Simulation summary

orthorhombic ordered Ge0.5Si0.5O2 (P2_12_12, no. 18), pressure: 8 GPa by PET-OMAD-S (machine-learned potential) => V/N 8.2 A^3/atom
monoclinic B6N5P (Cm, no. 8), biaxial ε∥ = +2%, (010) plane by MACE-MPA-0 (machine-learned potential) => V/N 7.1 A^3/atom